When MoPt [Pmma] is calculated with DFT (LDA), the enthalpy of formation is -0.4 eV/atom.

When O2Zr (P21/c) is measured, the formation enthalpy is -259 kcal/mol (monoclinic, 298 K). When monoclinic O2Zr [P21/c, no. 14] is calculated with DFT-r2SCAN, the enthalpy of formation is -3.7 eV/atom.